Calculated properties

| formula | space group | case | functional | remark | result |
|---|---|---|---|---|---|
| Cu3AgGa5 | I-4m2 | - | DFT (r2SCAN) | - | density 7.382 g/cm³; mean distance to the nearest neighbour 2.485 Å; lattice constant a 4.079 Å; lattice constant c 17.50 Å; mean distance from the Ga site to its first shell of neighbours 2.644 Å |
| Cu$_{3}$AgPd$_{5}$ | I$\bar{4}$m2 | - | DFT (r2SCAN) | - | energy of formation 0.23 eV/atom |
| MnCoF$_{6}$ | R$\bar{3}$ | - | PBEsol+DMFT | not the ground state | largest lasting moment of a d shell in the paramagnet 2.963 μB; largest instantaneous moment of a d shell 3.076 μB |
| BaMg2Si2O7 | C2/c | -2% uniaxial strain along [100] | r2SCAN+D3(BJ)-ATM+SOC | doubtful | hole mass (harmonic mean over directions) 5.972 m_e |
| Fe$_{3}$GaCd$_{2}$ | P4/mmm | - | DFT-PBEsol | - | energy of formation 0.20 eV/atom |
| Ca$_{3}$Hf$_{2}$Se$_{7}$ | I4/mmm | - | DFT (r2SCAN) | - | volume 27.4 Å³/atom |
| Y5Sc3Bi6As2 | R-3m | - | PET-OMAD-S+D3(BJ) (machine-learned potential) | - | volume 26.1 Å³/atom |
| Ba3Cr2O8 | R-3m | - | DFT (LDA) | - | density of states within about 0.4 eV of the Fermi level 0.405 states/eV per atom; spin polarisation near the Fermi level 92.21 %; largest spin moment on one atom 0.837 μB |